DFT results

According to transition-state theory on r²SCAN+rVV10, the reaction O-H* + Hf(NMe2)4 → O-Hf(NMe2)3* + HNMe2 (Hf(NMe2)4 = tetrakis(dimethylamido)hafnium) at a full inhibitor layer of (dimethylamino)dimethyl(octyl)silane (bound by SiMe2(nOct)(NMe2) + H* → SiC10H23* + C2H7N; 2.8 per nm²) on amorphous SiO2 with 4.1 OH per nm² (1.45 nm² cell, gas at 10 Pa) (remark: not checked against measurements; a higher saddle may lie on the way; an unconfirmed saddle; one patch of a glass that a learned potential made; the separated products may be too high; the slab has a lower form; with estimated vibrations) has a log10 of the site-normalised net rate (s⁻¹) at 150 °C, parallel reactions not considered of -27.0, a log10 of the site-normalised net rate (s⁻¹) at 250 °C, parallel reactions not considered of -22.9 and a log10 of the site-normalised net rate (s⁻¹) at 350 °C, parallel reactions not considered of -20.1.
At the transition-state theory on r²SCAN+rVV10 level, the reaction [C5H7O2]* + Ru(tmm)(CO)3 → [C5H7O2]Ru(tmm)(CO)2* + CO (Ru(tmm)(CO)3 = tricarbonyl(trimethylenemethane)ruthenium) at a full inhibitor layer of acetylacetone (enol) (bound by Hacac → C5H7O2* + ½ H2; 2.5 per nm²), less one molecule per cell, on bare Ru(0001) (1.57 nm² cell, gas at 10 Pa) (remark: not checked against measurements; a higher saddle may lie on the way; from a constrained structure, not a true saddle; other bonds change too; the top may be a constrained point on the way into the layer; with estimated vibrations) shows a log10 of the site-normalised net rate (s⁻¹) at 150 °C, parallel reactions not considered of 1.9, a log10 of the site-normalised net rate (s⁻¹) at 250 °C, parallel reactions not considered of 1.4 and a log10 of the site-normalised net rate (s⁻¹) at 350 °C, parallel reactions not considered of 1.1.
At the transition-state theory on optB88-vdW//r²SCAN+rVV10 level, the reaction C8H10N* + H2O → PhNMe2 + OH* at a full inhibitor layer of N,N-dimethylaniline (bound by PhNMe2 → C8H10N* + ½ H2; 2.0 per nm²) on clean (110) surface of tungsten (A = 1.48 nm², P = 10 Pa) (remark: r2SCAN+rVV10 missed its lab check on layers' densities and losses; a higher saddle may lie on the way; a lower path may exist; the loss may only thin the layer) shows a log10 of the site-normalised net rate (s⁻¹) at 150 °C, parallel reactions not considered of -12.0, a log10 of the site-normalised net rate (s⁻¹) at 250 °C, parallel reactions not considered of -9.6, a log10 of the site-normalised net rate (s⁻¹) at 350 °C, parallel reactions not considered of -7.9 and a log10 of the site-normalised net rate (s⁻¹) at 450 °C, parallel reactions not considered of -6.7.
At the transition-state theory on r²SCAN+rVV10 level, the reaction HfCp2Cl2 → Hf(C5H5)Cl2* + C5H5* (HfCp2Cl2 = dichlorobis(cyclopentadienyl)hafnium) on bare cubic TaN(100), distorted (A = 1.54 nm², P = 10 Pa) (remark: this method missed its lab check on sticking probabilities; a higher saddle may lie on the way; a structure isn't fully relaxed; its electronic state is in doubt; the ideal slab's distortion is peculiar to this cell; the product can fall back, so it assumes a further step that takes 1 s; the saddle covers only part of the step; with estimated vibrations) shows a log10 of the site-normalised net rate (s⁻¹) at 150 °C, parallel reactions not considered of 2.7, a log10 of the site-normalised net rate (s⁻¹) at 250 °C, parallel reactions not considered of 2.2, a log10 of the site-normalised net rate (s⁻¹) at 350 °C, parallel reactions not considered of 1.8 and a log10 of the site-normalised net rate (s⁻¹) at 450 °C, parallel reactions not considered of 1.6.
At the transition-state theory on r²SCAN+rVV10 level, the reaction C5H7O2* + H2O → Hacac + OH* at a full inhibitor layer of acetylacetone (enol) (bound by Hacac → C5H7O2* + ½ H2; 2.7 per nm²) on bare Co(0001) (1.47 nm² cell, gas at 10 Pa) (remark: this method missed its lab check on layers' densities and losses; a higher saddle may lie on the way; the loss may only thin the layer) shows a log10 of the site-normalised net rate (s⁻¹) at 150 °C, parallel reactions not considered of -3.9, a log10 of the site-normalised net rate (s⁻¹) at 250 °C, parallel reactions not considered of -3.0, a log10 of the site-normalised net rate (s⁻¹) at 350 °C, parallel reactions not considered of -2.4 and a log10 of the site-normalised net rate (s⁻¹) at 450 °C, parallel reactions not considered of -1.9.
According to transition-state theory on optB88-vdW//r²SCAN+rVV10, the reaction Ru(chd)(CO)2* + H2 → Ru(chd)(CO)(H2)* + CO on TiN(111), with a full layer of O in the places of the next N, and H on one O in three, carrying the product of Ru(chd)(CO)3 → Ru(chd)(CO)2* + CO (A = 0.93 nm², P = 10 Pa) (remark: not checked against measurements; the ligand could probably leave far faster unaided; the saddle may be that of another motion; with estimated vibrations) has a log10 of the site-normalised net rate (s⁻¹) at 150 °C, parallel reactions not considered of -16.3, a log10 of the site-normalised net rate (s⁻¹) at 250 °C, parallel reactions not considered of -12.7, a log10 of the site-normalised net rate (s⁻¹) at 350 °C, parallel reactions not considered of -10.2 and a log10 of the site-normalised net rate (s⁻¹) at 450 °C, parallel reactions not considered of -8.4.
According to transition-state theory on HSE06-D3(BJ)//r²SCAN+rVV10, the reaction N-H* + Ru(EtCp)2 → N-Ru(EtCp)* + EtCpH (Ru(EtCp)2 = bis(ethylcyclopentadienyl)ruthenium) at a full inhibitor layer of (dimethylamino)trimethylsilane (bound by SiMe3(NMe2) + H* → SiC3H9* + C2H7N; 2.5 per nm²) on amorphous Si2N2O with 1.7 NH2, 3.4 OH and 3.4 NH per nm² (1.18 nm² cell, gas at 10 Pa) (remark: not checked against measurements; a higher saddle may lie on the way; from a constrained structure, not a true saddle; its edge-sharing tetrahedra may be unusually reactive; one patch of a glass that a learned potential made; the slab has a lower form; with estimated vibrations) has a log10 of the site-normalised net rate (s⁻¹) at 150 °C, parallel reactions not considered of -36.8, a log10 of the site-normalised net rate (s⁻¹) at 250 °C, parallel reactions not considered of -30.0 and a log10 of the site-normalised net rate (s⁻¹) at 350 °C, parallel reactions not considered of -25.4.
According to transition-state theory on optB88-vdW//r²SCAN+rVV10, the reaction Ru(dmbd)(CO)3 → Ru(dmbd)(CO)2* + CO (Ru(dmbd)(CO)3 = tricarbonyl(2,3-dimethylbutadiene)ruthenium) on hydroxylated (0001) surface of wurtzite ZnO with 5.6 bridging OH groups per nm² (A = 1.08 nm², P = 10 Pa) (remark: r2SCAN+rVV10 missed its lab check on sticking probabilities; a lower, reacted state exists; the polar slab has an unscreened field) has a log10 of the site-normalised net rate (s⁻¹) at 150 °C, parallel reactions not considered of -7.2, a log10 of the site-normalised net rate (s⁻¹) at 250 °C, parallel reactions not considered of -6.2, a log10 of the site-normalised net rate (s⁻¹) at 350 °C, parallel reactions not considered of -5.5 and a log10 of the site-normalised net rate (s⁻¹) at 450 °C, parallel reactions not considered of -4.9.
According to transition-state theory on optB88-vdW//r²SCAN+rVV10, the reaction [C8H11O2Si]* + HfCp(NMe2)3 → NMe2* + [C8H11O2Si]Hf(C5H5)(NMe2)2* (HfCp(NMe2)3 = (cyclopentadienyl)tris(dimethylamido)hafnium) at a full inhibitor layer of trimethoxy(phenyl)silane (bound by SiPh(OMe)3 + H* → SiC8H11O2* + CH4O; 2.5 per nm²) on amorphous HfO₂ with 6.7 OH/nm² (A = 1.19 nm², P = 10 Pa) (remark: not checked against measurements; from a constrained structure, not a true saddle; one patch of a glass that a learned potential made; the final products' energy is unknown; with estimated vibrations) has a log10 of the site-normalised net rate (s⁻¹) at 150 °C, parallel reactions not considered of -44.5, a log10 of the site-normalised net rate (s⁻¹) at 250 °C, parallel reactions not considered of -37.3 and a log10 of the site-normalised net rate (s⁻¹) at 350 °C, parallel reactions not considered of -32.5.
At the transition-state theory on ωB97M-V//r²SCAN+rVV10 level, the reaction N-H* + Hf(NMe2)4 → N-Hf(NMe2)3* + HNMe2 (Hf(NMe2)4 = tetrakis(dimethylamido)hafnium) on (0001)-oriented β-Si₃N₄ surface exposing 6.0 Si-H sites/nm² and 6.0 NH sites/nm² (A = 1.50 nm², P = 10 Pa) (remark: r2SCAN+rVV10 missed its lab check on sticking probabilities) shows a log10 of the site-normalised net rate (s⁻¹) at 150 °C, parallel reactions not considered of -7.5, a log10 of the site-normalised net rate (s⁻¹) at 250 °C, parallel reactions not considered of -7.4, a log10 of the site-normalised net rate (s⁻¹) at 350 °C, parallel reactions not considered of -7.4 and a log10 of the site-normalised net rate (s⁻¹) at 450 °C, parallel reactions not considered of -7.3.
According to transition-state theory on r²SCAN+rVV10, the reaction F* + MoCl5 → Cl* + MoFCl4 on a-Al₂O₃ (F coverage: 7.2 nm⁻²) (A = 1.11 nm², P = 10 Pa) (remark: this method missed its lab check on sticking probabilities; includes a rearrangement of the surface; one patch of a glass that a learned potential made; other bonds change too; the adsorbed molecule has a nearly broken bond; the product can fall back, so it assumes a further step that takes 1 s; the slab has a lower form; with estimated vibrations) has a log10 of the site-normalised net rate (s⁻¹) at 150 °C, parallel reactions not considered of -0.1, a log10 of the site-normalised net rate (s⁻¹) at 250 °C, parallel reactions not considered of 0.0, a log10 of the site-normalised net rate (s⁻¹) at 350 °C, parallel reactions not considered of -1.4 and a log10 of the site-normalised net rate (s⁻¹) at 450 °C, parallel reactions not considered of -3.0.
According to transition-state theory on optB88-vdW//r²SCAN+rVV10, the reaction C5H4N* + H2 → pyridine + H* at a full inhibitor layer of pyridine (bound by pyridine → C5H4N* + H*; 3.8 per nm²) on bare C54-TiSi2(001) (1.57 nm² cell, gas at 10 Pa) (remark: r2SCAN+rVV10 missed its lab check on layers' densities and losses; a higher saddle may lie on the way; may be too slow, as its settled product isn't used; other bonds change too; the loss may only thin the layer; the slab has a lower form) has a log10 of the site-normalised net rate (s⁻¹) at 150 °C, parallel reactions not considered of -15.8, a log10 of the site-normalised net rate (s⁻¹) at 250 °C, parallel reactions not considered of -11.4, a log10 of the site-normalised net rate (s⁻¹) at 350 °C, parallel reactions not considered of -8.5 and a log10 of the site-normalised net rate (s⁻¹) at 450 °C, parallel reactions not considered of -6.7.
According to transition-state theory on rev-vdW-DF2//r²SCAN+rVV10, the reaction [C5H7O2]* + Zr(NMe2)4 → NMe2* + [C5H7O2]Zr(NMe2)3* (Zr(NMe2)4 = tetrakis(dimethylamido)zirconium) at a full inhibitor layer of acetylacetone (enol) (bound by Hacac + OH* → C5H7O2* + H2O; 3.0 per nm²) on hydroxylated monoclinic ZrO2(-111), with 4.5 bridging OH per nm² (1.33 nm² cell, gas at 10 Pa) (remark: not checked against measurements; a higher saddle may lie on the way; an unconfirmed saddle; other bonds change too; the product can fall back, so it assumes a further step that takes 1 s; with estimated vibrations) has a log10 of the site-normalised net rate (s⁻¹) at 150 °C, parallel reactions not considered of -43.5, a log10 of the site-normalised net rate (s⁻¹) at 250 °C, parallel reactions not considered of -39.3 and a log10 of the site-normalised net rate (s⁻¹) at 350 °C, parallel reactions not considered of -36.4.
At the transition-state theory on optB88-vdW//r²SCAN+rVV10 level, the reaction Cl* + Si3H8 → H* + SiH(SiH3)2Cl on chlorine-passivated Si₀.₅Ge₀.₅(100)-(2×1) surface with a single Cl on every dimer atom (A = 1.22 nm², P = 10 Pa) (remark: r2SCAN+rVV10 missed its lab check on sticking probabilities; one random arrangement of the alloy) shows a log10 of the site-normalised net rate (s⁻¹) at 150 °C, parallel reactions not considered of -12.5, a log10 of the site-normalised net rate (s⁻¹) at 250 °C, parallel reactions not considered of -10.3, a log10 of the site-normalised net rate (s⁻¹) at 350 °C, parallel reactions not considered of -8.9 and a log10 of the site-normalised net rate (s⁻¹) at 450 °C, parallel reactions not considered of -7.8.
According to transition-state theory on rev-vdW-DF2//r²SCAN+rVV10, the reaction [C4H7O]* + Hf(NMe2)4 → NMe2* + [C4H7O]Hf(NMe2)3* (Hf(NMe2)4 = tetrakis(dimethylamido)hafnium) at a full inhibitor layer of butanal (bound by butanal → C4H7O* + ½ H2; 5.4 per nm²), less one molecule per cell, on clean (111) surface of platinum (A = 1.67 nm², P = 10 Pa) (remark: not checked against measurements; from a constrained structure, not a true saddle; the product can fall back, so it assumes a further step that takes 1 s; the reference layer relaxed to a lower form; with estimated vibrations) has a log10 of the site-normalised net rate (s⁻¹) at 150 °C, parallel reactions not considered of -27.9, a log10 of the site-normalised net rate (s⁻¹) at 250 °C, parallel reactions not considered of -26.1 and a log10 of the site-normalised net rate (s⁻¹) at 350 °C, parallel reactions not considered of -24.8.
At the transition-state theory on rev-vdW-DF2//r²SCAN+rVV10 level, the reaction Si-H* + Ru(tmm)(CO)3 → Si-Ru(CO)3(tmm·H)* (Ru(tmm)(CO)3 = tricarbonyl(trimethylenemethane)ruthenium) on H/Si(110) (1 H on each first-layer Si) (A = 1.25 nm², P = 10 Pa) (remark: this method missed its lab check on sticking probabilities; from a constrained structure, not a true saddle; the product can fall back, so it assumes a further step that takes 1 s; with estimated vibrations) shows a log10 of the site-normalised net rate (s⁻¹) at 150 °C, parallel reactions not considered of -16.0, a log10 of the site-normalised net rate (s⁻¹) at 250 °C, parallel reactions not considered of -15.3, a log10 of the site-normalised net rate (s⁻¹) at 350 °C, parallel reactions not considered of -14.9 and a log10 of the site-normalised net rate (s⁻¹) at 450 °C, parallel reactions not considered of -14.6.
At the transition-state theory on HSE06-D3(BJ)//r²SCAN+rVV10 level, the reaction Mo(NtBu)2(NMe2)* + H2 → MoH(NtBu)2* + HNMe2 on Cu2O(100) with 5.6 bridging OH per nm² (a model of copper's native oxide), carrying the product of O-H* + Mo(NtBu)2(NMe2)2 → O-Mo(NtBu)2(NMe2)* + HNMe2 (A = 1.43 nm², P = 10 Pa) (remark: not checked against measurements; a higher saddle may lie on the way; an approximate top, which may be no true saddle) shows a log10 of the site-normalised net rate (s⁻¹) at 150 °C, parallel reactions not considered of -8.1, a log10 of the site-normalised net rate (s⁻¹) at 250 °C, parallel reactions not considered of -6.1, a log10 of the site-normalised net rate (s⁻¹) at 350 °C, parallel reactions not considered of -4.8 and a log10 of the site-normalised net rate (s⁻¹) at 450 °C, parallel reactions not considered of -3.8.
At the transition-state theory on optB88-vdW//r²SCAN+rVV10 level, the reaction HfCp2Me2 → HfC11H13* + CH3* (HfCp2Me2 = bis(cyclopentadienyl)dimethylhafnium) at a full inhibitor layer of pyridine (bound by pyridine → C5H4N* + ½ H2; 4.7 per nm²), less one molecule per cell, on clean (111) surface of copper (A = 1.48 nm², P = 10 Pa) (remark: not checked against measurements; a surface atom is drawn up, over an unknown barrier; from a constrained structure, not a true saddle; the final products' energy is unknown; with estimated vibrations) shows a log10 of the site-normalised net rate (s⁻¹) at 150 °C, parallel reactions not considered of -37.4, a log10 of the site-normalised net rate (s⁻¹) at 250 °C, parallel reactions not considered of -30.6 and a log10 of the site-normalised net rate (s⁻¹) at 350 °C, parallel reactions not considered of -26.0.
At the transition-state theory on optB88-vdW//r²SCAN+rVV10 level, the reaction O-H* + Mo(MeCp)(CO)2(NO) → O-Mo(CO)2(NO)* + MeCpH (Mo(MeCp)(CO)2(NO) = dicarbonyl(methylcyclopentadienyl)(nitrosyl)molybdenum) on amorphous MoO3 with 4.1 OH per nm² (a model of molybdenum's native oxide) (1.46 nm² cell, gas at 10 Pa) (remark: r2SCAN+rVV10 missed its lab check on sticking probabilities; a higher saddle may lie on the way; a lower path may exist; a spin crossing wasn't calculated; a structure isn't fully relaxed; one patch of a glass that a learned potential made; with estimated vibrations) shows a log10 of the site-normalised net rate (s⁻¹) at 150 °C, parallel reactions not considered of -3.3, a log10 of the site-normalised net rate (s⁻¹) at 250 °C, parallel reactions not considered of -3.0, a log10 of the site-normalised net rate (s⁻¹) at 350 °C, parallel reactions not considered of -2.9 and a log10 of the site-normalised net rate (s⁻¹) at 450 °C, parallel reactions not considered of -2.8.
According to transition-state theory on rev-vdW-DF2//r²SCAN+rVV10, the reaction [O]* + Ru(tmm)(CO)3 → [O]Ru(tmm)(CO)2* + CO (Ru(tmm)(CO)3 = tricarbonyl(trimethylenemethane)ruthenium) at a full inhibitor layer of acetic acid (bound by AcOH → C2H3O* + O* + ½ H2; 3.9 per nm²), less one molecule per cell, on clean (110) surface of molybdenum (A = 1.54 nm², P = 10 Pa) (remark: not checked against measurements; from a constrained structure, not a true saddle; the product can fall back, so it assumes a further step that takes 1 s; the top may be a constrained point on the way into the layer; with estimated vibrations) has a log10 of the site-normalised net rate (s⁻¹) at 150 °C, parallel reactions not considered of -4.2, a log10 of the site-normalised net rate (s⁻¹) at 250 °C, parallel reactions not considered of -6.4 and a log10 of the site-normalised net rate (s⁻¹) at 350 °C, parallel reactions not considered of -6.1.
According to transition-state theory on HSE06-D3(BJ)//r²SCAN+rVV10, the reaction Ru(C5H5)(CO)2* + H2 → RuH(CO)2* + CpH on amorphous Ta₂O₅ with 4.7 OH/nm² after CpRu(CO)2Et reacts as O-H* + RuCpEt(CO)2 → O-Ru(C₅H₅)(CO)₂* + C₂H₆ (A = 1.27 nm², P = 10 Pa) (remark: not checked against measurements; a higher saddle may lie on the way; one patch of a glass that a learned potential made; other bonds change too; the slab has a lower form) has a log10 of the site-normalised net rate (s⁻¹) at 150 °C, parallel reactions not considered of -12.4, a log10 of the site-normalised net rate (s⁻¹) at 250 °C, parallel reactions not considered of -9.6, a log10 of the site-normalised net rate (s⁻¹) at 350 °C, parallel reactions not considered of -7.7 and a log10 of the site-normalised net rate (s⁻¹) at 450 °C, parallel reactions not considered of -6.4.
At the transition-state theory on rev-vdW-DF2//r²SCAN+rVV10 level, the reaction O-H* + MoCl5 → O-MoCl4* + HCl at a full inhibitor layer of butanethiol (bound by BuSH + OH* → C4H9S* + H2O; 5.8 per nm²) on hexagonal-phase La₂O₃(0001) hydroxylated to 10.0 OH groups/nm² (A = 1.20 nm², P = 10 Pa) (remark: not checked against measurements; from a constrained structure, not a true saddle; the final products' energy is unknown; the slab has a lower form; the surface has many forms, and lower ones may exist; with estimated vibrations) shows a log10 of the site-normalised net rate (s⁻¹) at 250 °C, parallel reactions not considered of -43.5, a log10 of the site-normalised net rate (s⁻¹) at 400 °C, parallel reactions not considered of -34.2 and a log10 of the site-normalised net rate (s⁻¹) at 550 °C, parallel reactions not considered of -28.2.
According to transition-state theory on rev-vdW-DF2//r²SCAN+rVV10, the reaction O-H* + MoCl5 → O-MoCl4* + HCl at a full inhibitor layer of acetic acid (bound by AcOH + OH* → C2H3O2* + H2O; 3.4 per nm²) on amorphous WO₃, OH coverage 4.1 nm⁻² (native WOx model) (A = 1.46 nm², P = 10 Pa) (remark: not checked against measurements; a product has no bond to the surface, and might desorb; a surface atom is drawn up, over an unknown barrier; an unconfirmed saddle; may be too low, as electrons probably enter the slab's coarsely sampled conduction band; one patch of a glass that a learned potential made; with estimated vibrations) has a log10 of the site-normalised net rate (s⁻¹) at 250 °C, parallel reactions not considered of -9.0, a log10 of the site-normalised net rate (s⁻¹) at 400 °C, parallel reactions not considered of -7.1 and a log10 of the site-normalised net rate (s⁻¹) at 550 °C, parallel reactions not considered of -5.8.
According to transition-state theory on optB88-vdW//r²SCAN+rVV10, the reaction O-H* + RuCp2 → O-Ru(C5H5)* + CpH (RuCp2 = bis(cyclopentadienyl)ruthenium) on OH-terminated disordered RuO₂ layer on Ru(0001) at 3.8 OH/nm², modelling native ruthenium oxide (A = 1.57 nm², P = 10 Pa) (remark: r2SCAN+rVV10 missed its lab check on sticking probabilities; its electronic state is in doubt; one patch of a glass that a learned potential made) has a log10 of the site-normalised net rate (s⁻¹) at 150 °C, parallel reactions not considered of -3.2, a log10 of the site-normalised net rate (s⁻¹) at 250 °C, parallel reactions not considered of -2.4, a log10 of the site-normalised net rate (s⁻¹) at 350 °C, parallel reactions not considered of -1.9 and a log10 of the site-normalised net rate (s⁻¹) at 450 °C, parallel reactions not considered of -1.6.